Simulation summary

We ran DFT (PBEsol) on RuV (Imma) and found that its longitudinal speed of sound in a polycrystal is 6.658 km/s, its transverse speed of sound in a polycrystal is 3.491 km/s and its elastic Debye temperature is 493.4 K.